O vacancy–N complex near the amorphous Al2O3/bixbyite In2O3(001) interface, 5.2 Å into the amorphous Al2O3 from interface 1 by TASK (remark: one site in one model; shallow levels aren't counted; the passivant doesn't stay bonded at the defect; includes a wider rearrangement of the stack) → energetically favored charge state for a Fermi energy at the top of the bixbyite In2O3 valence band 4 e, charge state of lowest formation energy with E_F at the CBM of In2O3 in the bixbyite structure -1 e